Calculations on orthorhombic Cu4Co2Al3Ti (space group #38) with TM (remark: doubtful: it includes the strain energy of another functional's geometry) yield a mixing energy relative to Ti2CoCu2 and Al2CoCu2 in the I4/mmm structure of -44.69 meV per atom.